With r²SCAN, we obtain for Ca2PdSn (Amm2) a shear modulus of 11.9 GPa, a Young's modulus of 32.4 GPa, a Poisson ratio of 0.36, a density of 4.57 g/cm³, a hydrostatic bulk modulus of 35.3 GPa and a universal anisotropy index of 5.0.
Calculations on CaCuMg14O16 (Pmmm) with r²SCAN yield a shear modulus of 119 GPa, a Young's modulus of 287 GPa, a Poisson ratio of 0.20, a density of 3.77 g/cm³, a hydrostatic bulk modulus of 161 GPa and a universal anisotropy index of 0.19.
Calculations on K3NaV2O7 (C2/m) with r²SCAN yield a shear modulus of 22.1 GPa, a Young's modulus of 55.9 GPa, a Poisson ratio of 0.26, a density of 2.82 g/cm³, a hydrostatic bulk modulus of 37.4 GPa and a universal anisotropy index of 0.67.
Calculations on MnV3O9 (C2/c) with r2SCAN+U yield a shear modulus of 25.0 GPa, a Young's modulus of 62.3 GPa, a Poisson ratio of 0.25, a density of 2.99 g/cm³, a hydrostatic bulk modulus of 38.3 GPa and a universal anisotropy index of 0.61.
With r2SCAN+rVV10, we obtain for W3MoSe4S4 (P3m1) a shear modulus of 40.0 GPa, a Young's modulus of 97.0 GPa, a Poisson ratio of 0.21, a density of 7.81 g/cm³, a hydrostatic bulk modulus of 40.3 GPa and a universal anisotropy index of 5.2.
Calculations on Sr4Cu2WMoO12 (P4/m) with r²SCAN yield a shear modulus of 60.0 GPa, a Young's modulus of 158 GPa, a Poisson ratio of 0.31, a density of 6.37 g/cm³, a hydrostatic bulk modulus of 139 GPa and a universal anisotropy index of 0.46.
With r2SCAN+rVV10, we obtain for K2ZrS4 (Pbca) a shear modulus of 13.9 GPa, a Young's modulus of 35.2 GPa, a Poisson ratio of 0.27, a density of 2.74 g/cm³, a hydrostatic bulk modulus of 24.7 GPa and a universal anisotropy index of 0.50.
Calculations on Zr2Ni2Sn (P42/mnm) with r²SCAN yield a shear modulus of 68.8 GPa, a Young's modulus of 178 GPa, a Poisson ratio of 0.29, a density of 8.16 g/cm³, a hydrostatic bulk modulus of 145 GPa and a universal anisotropy index of 0.03.